The reaction MoCl5 → MoCl4* + Cl* at a full inhibitor layer of butylamine (bound by BuNH2 → C4H10N* + ½ H2; 6.1 per nm²), less one molecule per cell, on clean W(110) surface (1.48 nm² surface unit cell) was studied in r²SCAN+rVV10 (remark: not checked against measurements; other bonds change too; the inhibitors move aside, over an unknown barrier; the top may be a constrained point on the way into the layer), where its transition-state energy relative to the separated reactants equals -0.95 eV and its transition-state destabilization by the inhibitor (positive if raised), inhibited minus uninhibited surface at their respective best sites equals 5.81 eV. Within r²SCAN, a Ga atom (with a share of the trapped electrons; neighbours O at 1.92, 1.95 and 2.05 Å; nearest metal In at 2.72 Å; 3.22 Å from the defect) at interstitial H (charge -1; as a hydroxyl; nearest metals Zn at 2.6 Å, In at 2.7 Å, In at 2.8 Å, In at 3.0 Å and Ga at 3.2 Å) in amorphous In-Ga-Zn oxide (In:Ga:Zn = 2:2:1) (remark: such values missed their lab check; a learned potential made the glass; metals trap two of the electrons, and in HSE06 such forms are almost never as stable as charge +1; includes a lasting rearrangement of the glass) is found to have a gallium-71 quadrupolar coupling C_Q of -33.5 MHz and an asymmetry parameter η of the electric field gradient tensor of 0.37. Within r²SCAN+rVV10, a free-standing (011) film of 8 cation layers cut from monoclinic (P21/c) HfO2 (with 1 × (O replaced by NH) on each face per 37 Å² cell) (remark: not checked against measurements) is found to have a surface formation energy (mean of both faces, relative to the crystal and free NH3 and H2O at 0 K) of 2.40 J m-2, an energy measured from bulk monoclinic (P21/c) and reservoirs of free NH<sub>3</sub> and H<sub>2</sub>O at 0 K of 698.9 meV per cation and a reaction energy relative to the bare film per O replaced by NH, with NH<sub>3</sub> consumed and H<sub>2</sub>O released (negative if favorable) of 0.976 eV. Within RPBE on rescaled r²SCAN geometries, a free-standing 0.47 nm diameter [111] nanowire of Mo (Im-3m) (3 atoms per repeat) (remark: the relaxation wasn't fully converged; functionals differ widely on its moments; another spin state competes) is found to have a max. site magnetic moment of 0.00 μB. Within r²SCAN on r²SCAN+rVV10 geometries, a surface Ir atom (bonded to 9 Ir, and to F of the adsorbate; 1.2 Å below the adsorbate-free surface's top heavy atom; one of 2 alike) beside intact adsorbed WF6 on Ir(111)-(2×2) with 0.25 ML of O in fcc sites (surface coverage 0.98 nm⁻²) (remark: partly dissociated, with a bond stretched by over 18%; a bond of the surface opens) is found to have a Bader effective charge of iridium in the ground state of 0.24 e, an Ir Bader charge (core-hole state, incl. hole charge) of 0.07 e and a spread of the Ir 4f7/2 initial-state shifts across like atoms (highest minus lowest) of 0.23 eV. zinc blende GaN with Sc on 58.3% of the cation sites (stress-free, one quasi-random Sc28Ga20N48 cell) was studied in DFT-LDA, where its cell parameter a equals 4.659 angstrom. The reaction OH* + aniline → NHPh* + H2O on wurtzite-type CoO(0001) surface with a bridging OH coverage of 5.7 nm⁻² (model of the native oxide of Co) (1.40 nm² supercell, gas pressure 10 Pa) was studied in transition-state theory on optB88-vdW//r²SCAN+rVV10 (remark: r2SCAN+rVV10 missed its lab check on sticking probabilities; this method nearly closes the oxide's gap), where its log k<sub>b</sub> (base 10, backward reaction, s⁻¹) at 250 °C equals 12.9 and its log10 γ (γ = reaction probability per collision) at 250 °C equals -0.6. AlMe2Cl adsorbed on α-cristobalite SiO2(101) with 4.9 F per nm² (coverage 0.61 × 10¹⁴ cm⁻², molecular state) was studied in CCSD(T)-corrected RPA+rSE//r²SCAN+rVV10 (remark: not checked against measurements; counts from the monomer, though the vapour can be largely dimers), where its electronic adsorption energy ΔE<sub>ads</sub>, exothermic negative equals -0.54 eV. Within scalar-relativistic r²SCAN, the isolated neutral S–W diatomic system (energetically lowest electronic state obtained) is found to have an energy of the next electron configuration found above the lowest at 1.5 Å separation of 0.83 eV, an energy of the next electron configuration found above the lowest at 1.6 Å separation of 0.84 eV, an energy of the next electron configuration found above the lowest at 1.8 Å separation of 0.36 eV and an energy of the next electron configuration found above the lowest at 2 Å separation of 0.17 eV. Within HSE, a single P atom adsorbed on a suspended 2H-WSe<sub>2</sub> monolayer (remark: the same atoms are lower as another defect; not checked against measurements) is found to have a binding energy of the free neutral atom to the sheet (positive if bound) of 0.08 eV. One Ar atom in amorphous Si4O5N2 (at one cell's bottleneck, in a ring of 7 Si, 3 N and 4 O atoms, centred 2.15 Å from the nearest atom of the undisturbed glass, closest contact Ar to O 2.57 Å) was studied in rev-vdW-DF2 on r²SCAN+rVV10 geometries (remark: not checked against measurements; a learned potential made the glass), where its E<sub>TS</sub> − E<sub>gas</sub> for permeation (TS: highest point of the easiest path through the glass, gas: free-gas reference state) equals 1.49 eV and its energy barrier for diffusion along the easiest path through the glass (highest point minus lowest-energy site) equals 1.52 eV. Within ωB97X-D3(BJ), gaseous Ni(NMe2)2 (name: bis(dimethylamido)nickel) (remark: a ground state's spin is unsure) is found to have a charge on the Ni atom from Hirshfeld population analysis (HPA) of 0.35 e, a charge per NMe2 ligand (Hirshfeld) of -0.18 e, a Hirshfeld spin on Ni of 1.50 and a spin population per NMe2 group (Hirshfeld) of 0.25. the reaction CHCHCH(O)CHCCC* → CCHCH(O)CHCCC* + H* on Ru(10-11) was studied in rev-vdW-DF2 (remark: not checked against measurements), where its reaction energy for separately adsorbed reactants and products equals -0.73 eV. O atom adsorbed on the surface of a freestanding 1T-HfSe<sub>2</sub> monolayer was studied in dielectric-dependent range-separated hybrid r²SCAN (remark: the same atoms are lower as another defect; no stable state was found at the charge between them; such values missed their lab check), where its trap level E<sub>t</sub> − E<sub>v</sub> (0/2-) equals 1.81 eV, its trap depth E<sub>c</sub> − E<sub>t</sub> (0/2-) equals 0.24 eV and its (0/-2) charge transition level relative to the vacuum level equals -4.68 eV. Within LAK on r²SCAN geometries, an O atom (bonded to 4 Ga; 2.64 Å from the defect) at an O vacancy holding one H (charge +1; as H on metal; the missing O was bonded to 3 Ga; nearest metals Ga at 1.9 Å, Ga at 2.2 Å, Ga at 2.3 Å, Ga at 3.3 Å and Ga at 3.7 Å) in amorphous Ga<sub>2</sub>O<sub>3</sub> (remark: such values missed their lab check; a learned potential made the glass) is found to have a ¹⁷O quadrupole coupling constant (C_Q) of -3.17 MHz. Within HSE, germanium on the gallium site with added hydrogen near the interface of a-Al<sub>2</sub>O<sub>3</sub> on a-InGaZnO<sub>4</sub> (2.2 angstroms inside the InGaZnO<sub>4</sub> (amorphous) from interface 1) (remark: one site in one model; not checked against measurements) is found to have an E<sub>bind</sub> of H (isolated-atom reference, positive = stable against loss of the atom), E<sub>F</sub> at the amorphous InGaZnO<sub>4</sub> VBM of 5.65 eV, a detachment energy of hydrogen as a free atom when the Fermi level lies at midgap of amorphous InGaZnO<sub>4</sub> of 4.34 eV and a detachment energy of hydrogen as a free atom when the Fermi level lies at the conduction band edge of amorphous InGaZnO<sub>4</sub> of 3.03 eV. Within r²SCAN-D4//ωB97X-D3(BJ), the gas-phase ion-pair formation e⁻ + GaMe2(dmae) → GaMe2⁻ + dmae⁺ (rearranged) + e⁻ (dmae: 2-dimethylaminoethoxo) (remark: not checked against measurements) is found to have a thermochemical reaction threshold ΔE(0 K) of 8.68 eV. An O atom (bonded to 1 In, 1 Ga and 2 Zn; 3.42 Å from the defect) at interstitial H (charge -1; as H on metal; nearest metals Zn at 1.5 Å, Ga at 2.1 Å, In at 3.3 Å, Zn at 3.4 Å and Ga at 3.5 Å) in amorphous In-Ga-Zn oxide (In:Ga:Zn = 1:2:1) was studied in LAK on r²SCAN geometries (remark: such values missed their lab check; a learned potential made the glass; usually not the lowest form at this charge; includes a lasting rearrangement of the glass), where its ¹⁷O quadrupole coupling constant (C_Q) equals 2.64 MHz. Within r²SCAN+rVV10, the etch step *CoBr + *Br → CoBr2(g) (the Co is an adatom, and takes Br from the terrace) on Co(0001) with a terrace Br coverage of 1.2 nm⁻² (surface unit cell of 0.84 nm²) (remark: not checked against measurements; the open-shell product is less sure) is found to have an overall reaction energy to the desorbed products of 3.49 eV and a ΔE<sub>des</sub> of the gaseous product of 3.47 eV. Within ωB97M-V/SMD//B3LYP-D4, the aqueous oxidation of the Ge-Sn bond of GeF3-SnH3 (a cluster model of GeSn) by peracetic acid (3 further explicit waters, etchant at 1 mol/L, an alternative to the lowest path found, multistep oxidation) (remark: this method missed its lab check; rough, as a constrained structure stands in for a saddle) is found to have an effective activation Gibbs energy at 25 °C (maximum rise above the lowest preceding minimum, reactants included) of 82.4 kJ/mol. Within HSE, near-interfacial O_i defect in an a-HfO<sub>2</sub>/a-In<sub>3</sub>GaZn<sub>2</sub>O<sub>8</sub> stack (0.9 Å into the amorphous HfO2 from interface 1, bonded to 2 Hf + 1 O at charge +1, bonded to 1 Hf + 1 In + 1 Zn at charge -2) (remark: one site in one model; this method missed its lab check) is found to have an isotropic 17O hyperfine splitting constant of the atom bearing the most spin density, in the -1 charge state of -46.2 MHz. Within ωB97M-V//ωB97X-D3(BJ), the gas-phase reaction Hf(N(CH3)2)3Cp + cyclo[NHSiH2NHSiH2] → Hf(cyclo[NSiH2NHSiH2])(N(CH3)2)2Cp + HN(CH3)2 (second reactant: a molecular model of a silazane ring of two Si; surface modeled: silicon nitride) (remark: not checked against measurements; a structure keeps a stray imaginary mode) is found to have an enthalpy change from reactants to products at 298 K of -40.4 kJ/mol, a reaction free energy ΔG at 100 °C and 1 bar of -38.4 kJ/mol, a reaction free energy ΔG at 200 °C and 1 bar of -37.5 kJ/mol, a reaction free energy ΔG at 300 °C and 1 bar of -36.6 kJ/mol and a reaction free energy ΔG at 400 °C and 1 bar of -35.5 kJ/mol. Within rev-vdW-DF2, the band of the umbrella of SnH3 bonded to Ge (one mode per cell) at the reacting site after the step SnH4(g) → SnH3* + H* (at the two atoms of one dimer (bare Ge and bare Ge)) on otherwise hydrogen-saturated 2×1 silicon (001) surface (2.4 nm² supercell) (remark: not checked against measurements; the product may have lower forms) is found to have a surface-normal component of the infrared intensity per cell of 140 km/mol. Within ωB97M-V/SMD//B3LYP-D4, the fifth transition state in the aqueous cleavage of the Si-N bond of Si(NH2)2F-NHSiH3 (a cluster model of silicon nitride) by NH3 (3 further explicit waters, etchant at 1 mol/L, associative path; at this point: H transfer) is found to have a bond order (Wiberg) of the Si–N linkage to the departing fragment of 0.42, a q<sub>IAO</sub>(central Si) of 1.76 e and a partial charge on the leaving nitrogen from intrinsic atomic orbital analysis of -0.93 e. Within RPBE//rev-vdW-DF2, MoO<sub>2</sub>Cl_ads → MoO<sub>2</sub>_ads + Cl_ads on silicon-terminated Mo<sub>3</sub>Si(110) is found to have a reaction barrier measured from the adsorbed reactant of 0.45 eV. A Zn atom (bonded to 4 O at 1.88 to 2.06 Å) in amorphous InGaZnO4 of low density (5.24 g/cm³) (defect-free, quenched sample 5) was studied in HSE06 on r²SCAN geometries (remark: such values missed their lab check; a learned potential made the glass), where its ⁶⁷Zn NQCC (C_Q) equals 26.2 MHz. a freestanding (201)-oriented antipolar Pbca Hf<sub>0.5</sub>Zr<sub>0.5</sub>O<sub>2</sub> thin film with a thickness of 5 cation layers (pristine surface, alternating planes of hafnium and zirconium, indexed using lattice parameters 10.0, 5.2 and 5.1 Å) was studied in PBEsol on r²SCAN+rVV10 geometries (remark: not checked against measurements; it may have no barrier to the lower form; only metastable), where its surface formation energy (mean of both faces) equals 1.52 J m-2, its energy with respect to the bulk monoclinic (P21/c) phase equals 747.8 meV per cation and its unsigned vacuum potential jump ΔV<sub>vac</sub> between opposite faces equals 0.28 eV. Within r²SCAN + harmonic transition-state theory, a single N atom inserted into amorphous MoN (averaged over cells, tunneling neglected) (remark: not checked against measurements; the glass itself settled at a saddle, which makes this unsure; a most stable site has a host atom moved to another place, and a lower one may have been missed; one hop may have a higher saddle; the chain of hops may not join up in DFT; leaves out a cell with no converged saddle; exchange with the host's own atoms wasn't searched, and may be easier; for H in metallic glasses such barriers are mostly above the measured ones; a learned potential made the glass; may be off by several orders of magnitude) is found to have a log₁₀ D (D in m²/s) at 25 °C of -48.8, a log₁₀ D (D in m²/s) at 100 °C of -40.3 and a log₁₀ D (D in m²/s) at 400 °C of -25.3. the first transition state in the aqueous cleavage of the Si-Ge bond of Si(GeH3)(OH)2-GeH3 (a cluster model of SiGe) by HF with HCl (3 further explicit waters, etchant at 1 mol/L, its parts already together, associative path; at this point: Si-F forms and H transfer) was studied in ωB97M-V/SMD//B3LYP-D4, where its bond order (Wiberg) of the Si–Ge linkage to the departing fragment equals 0.90, its q<sub>IAO</sub>(central Si) equals 1.21 e, its partial charge on the leaving germanium from intrinsic atomic orbital analysis equals 0.17 e and its Wiberg bond order of the Si–F bond being formed equals 0.22. CCHCHC(C)CHC adsorbed on the Rh (211) facet was studied in RPBE//rev-vdW-DF2 (remark: the same calculation in rev-vdW-DF2 missed its lab check), where its E<sub>form</sub> using CH<sub>4</sub> gas and H<sub>2</sub> gas as references equals 9.53 eV. Within RPBE//rev-vdW-DF2, Ti(HBr)(NH<sub>2</sub>)Br<sub>2</sub> adsorbed on the N/Ti termination of TiN(100) (remark: the same calculation in rev-vdW-DF2 missed its lab check) is found to have a formation energy relative to Ti(s), HBr(g), NH<sub>3</sub>(g) and H<sub>2</sub>(g) of -3.94 eV. gaseous WF5(SMe) (name: pentafluoro(methanethiolato)tungsten) was studied in binary-encounter-Bethe (BEB) theory on Hartree-Fock orbitals with an ωB97M-V threshold (remark: not checked against measurements; Hartree-Fock's electronic state may differ from DFT's), where its electron-impact TICS at 100 eV equals 13.2 Å², its electron-impact TICS at 200 eV equals 11.7 Å², its electron-impact TICS at 500 eV equals 7.54 Å² and its electron-impact TICS at 1000 eV equals 4.76 Å².